First-principles data

According to r2SCAN + one-dimensional multiphonon theory with HSE06 coupling, a complex of a lithium dopant on a zinc site and a nitrogen dopant on an oxygen site (Li_Zn–N_O) in InGaZnO4 (IGZO) (P2/m) (with its cations ordered, on the O site with 2 Ga + 2 Zn neighbours at a mean 2.03 Å, net spin 1 μB at charge +1 and 0 μB at charge 0) (remark: one charge is never the lowest (negative U); the spin is unsure; from an extrapolated curve; such values missed their lab check badly, and real capture can be far faster) has a direct multiphonon capture cross-section at 300 K (hole capture at charge 0) of 3.5e-15 cm².

According to optB88-vdW on rev-vdW-DF2 geometries, an ordered monolayer of the sulfonic acid C6H6O3S (R-SO3H → RSO3* + ½ H2, R = phenyl) on bare Ta(110) substrate (remark: this kind of calculation missed its lab check; at one density or more, a packing with broken molecules is lower, so the layer may not last; at one density or more, a ring has leant over, and binds through its carbons) has a packing density with the lowest energy per molecule (out of 3.72, 4.35 and 5.21) of 3.72 molecules/nm².

At the r2SCAN level, LiF (lithium fluoride) (Fm-3m) (in tension along [111], other stresses relaxed) (remark: past the first instability in r2SCAN) shows a true tensile stress (at 32.5% tensile strain) of 34.4 GPa, a true tensile stress (at 35% tensile strain) of 35.6 GPa, a true tensile stress (at 37.5% tensile strain) of 36.5 GPa, a true tensile stress (at 40% tensile strain) of 37.2 GPa, a true tensile stress (at 42.5% tensile strain) of 37.8 GPa and a true tensile stress (at 45% tensile strain) of 38.1 GPa.

According to r2SCAN on r2SCAN+rVV10 geometries, the adsorbed product of the step O-H* + O-TiBr3* → (O)2TiBr2* + HBr (earlier: TiBr4 binds at O-H and loses Br as HBr) on non-crystalline SiO2 carrying 4.1 OH per nm² of surface (coverage 0.69 per nm²) (remark: one small patch, and a learned potential made the glass; the surface is metastable, as it has a lower form; the product may have lower forms) has a shift of the vacuum level by the adsorbate (relative to the adsorbate-free surface) of 0.08 eV.

At the r2SCAN+rVV10 level, the band of the skeletal bend at CH bonded to two C, Ir and Pt (mixed with the skeletal bend at CH bonded to two C and Pt; the lower in wavenumber of 2 such; one mode per cell) at the reacting site after the step Pt(MeCp)Me3 → C9H15Pt* + H* (Pt(MeCp)Me3 dissociates at a C-H bond of the ring's methyl) on adsorbate-free Ir(111) (1.0 nm² cell) (remark: such values missed their lab check in r2SCAN+rVV10; the product may have lower forms) shows a harmonic wavenumber of 484 cm-1 and a harmonic wavenumber with D in place of H of 462 cm-1.

According to HSE06, interstitial Ar in CaF2 (Fm-3m) has a distance from the Ar atom to its nearest neighbour, F (charge 0) of 2.51 Å.

At the r2SCAN molecular dynamics level, a knocked-on gallium atom in GaSb (gallium antimonide) (F-43m) (bonded to 4 Sb, 144-atom cell at 0 K, kicked about 3° off [110], 38° from pointing at a bonded neighbour, on a line that passes 0.2 Å from the Ga atom 4.3 Å ahead, one trajectory after a recoil of 8.29 eV) shows a distance of the struck atom from its site (at 60.65 fs) of 2.10 Å, a distance of the struck atom from its site (at 89.26 fs) of 2.80 Å, a distance of the struck atom from its site (at 128.85 fs) of 3.51 Å, a distance of the struck atom from its site (at 196.35 fs) of 4.03 Å, a distance of the struck atom from its site (at 293.85 fs) of 4.56 Å and a distance of the struck atom from its site (at 436.35 fs) of 5.44 Å.

At the HSE06-D3(BJ) on r2SCAN+rVV10 geometries level, a bilayer of GaSe-type GaInS2 (S-In-Ga-S from the bottom) on ZrS2 sliding from AbC AbbA to AbC BccB stacking (sites lettered from the bottom, anions in capitals, strained to a common lattice) (remark: not checked against measurements) shows a change in the electrostatic potential step (vacuum above minus below) of -8.7 mV and a switchable 2D polarization (half the magnitude of the change in the vertical dipole per area) of 0.039 pC/m.